Computed values

Ru [P63/mmc], Ti-P pair (Ti on Ru's site and P on Ru's site), 96-site supercell, 3.75 Å apart, on lattice sites 3.79 Å apart, sharing 4 host neighbours
functional: r²SCAN
closest P-Ru contact: 2.61 Å
offset Δr(P) from the lattice site: 0.05 Å